Simulation summary

Q: What does GW (G0W0@PBE) give for BaK₂S₂ (barium potassium sulfide) (P-3m1) (+1% uniaxial strain parallel to [11-20])?
A: The calculated bandgap energy is 4.18 eV.